r2SCAN with HSE06 band edges gives the oxygen self-interstitial (O_i) in LiNbO3-type zinc metastannate (R3c) a (+1/+2) defect level above the top of the valence band of 0.58 eV, a (+1/+2) defect level below the bottom of the conduction band of 2.56 eV, a (0/+1) defect level above the top of the valence band of 1.35 eV, a donor ionization energy (0/+1) of 1.79 eV, a (-2/0) defect level above the top of the valence band of 2.66 eV and a (-2/0) defect level below the bottom of the conduction band of 0.48 eV.
r2SCAN with HSE06 band edges predicts that a nitrogen-on-oxygen substitution (N_O) in nordenskiöldine (CaSn(BO3)2) has a (+1/+2) defect level above the top of the valence band of 1.11 eV, a (+1/+2) defect level below the bottom of the conduction band of 4.77 eV, a (0/+1) defect level above the top of the valence band of 1.53 eV, a donor ionization energy (0/+1) of 4.35 eV, an acceptor ionization energy (-1/0) of 3.18 eV and a (-1/0) defect level below the bottom of the conduction band of 2.70 eV.